Computed values

Q: What does r2SCAN+rVV10 on rev-vdW-DF2 geometries give for an ordered monolayer of the amine C4H11N (R-NH2 → RNH2*, R = butyl) on bare Ti(0001) surface (Γ = 4.49 molecules nm⁻², 1/cell) (remark: not checked against measurements; r2SCAN+rVV10's magnetism here may be an artefact; without spin, though the layer may be magnetic)?
A: The ΔE_rxn per molecule (vs uncoated surface + gas, negative if favourable) is -1.47 eV.